Task: estimate the DFT-PBEsol result for the monoclinic Ni2Ti3Zr2 (110) surface (C2/m) (14.3 Å thick film).
Answer: average DOS within approximately ±0.2 eV of the Fermi level 1.263 states/eV per atom